Computed values

| Formula | Symmetry | Theory | Net moment [μB/atom] |
|---|---|---|---|
| tetragonal Fe₄Ir | #87 | r2SCAN | 2.40 |
| Mg2RuSn | Fm-3m | r2SCAN | 0.00 |